First-principles data

a-SiO2 with an OH site density of 4.1 sites/nm², reaction [C2H3O2]* + MoO2Cl2 → Cl* + [C2H3O2]MoO2Cl at a full inhibitor layer of acetic acid (bound by AcOH + OH* → C2H3O2* + H2O; 3.4 per nm²), less one molecule per cell,, 1.45 nm² cell by r²SCAN+rVV10 (remark: not checked against measurements; one patch of a glass that a learned potential made; the slab has a lower form) -> transition-state energy relative to the separated reactants 0.69 eV, activation barrier relative to the adsorbed state 1.52 eV, E(adsorbed products) − E(separated reactants) -0.74 eV, reaction energy from the separated reactants to the separated products 0.26 eV